Computed values

## orthorhombic SrCuO2, Ge substituting for Cu, 1 in 8
SG4 results
electronic density of states near the Fermi level (within about 0.4 eV): 0.198 states/eV per atom

## (100) LaRhPdSi2 surface in I-4m2, 6.2 Å film
r2SCAN meta-GGA results
average nearest-neighbor distance ⟨dNN⟩: 2.530 Å
height difference between the highest and lowest nuclei in the film: 4.430 Å
minimum nearest-neighbour distance: 2.350 Å

## (100) ordered CdS0.4Te0.6 surface in Imm2, 4.4 Å film
DFT-LDA results
E_vac − E_VBM: 5.84 eV

## ilmenite NiTiO3 in R-3
DFT (PBEsol) results
remark: not the ground state
unit-cell parameter a: 5.003 Å
c: 13.55 Å
experiment: a = 5.031, c = 13.788 Å (ilmenite, 298 K)